Simulation summary

protolytic elimination of HF from AlCl2F + HCl to form AlCl3 in the gas phase
functional: ωB97X-D3(BJ)
reaction entropy ΔSr (298 K, 1 bar): -10.7 J/(mol K)
change in zero-point energy on reaction: 4.1 kJ mol⁻¹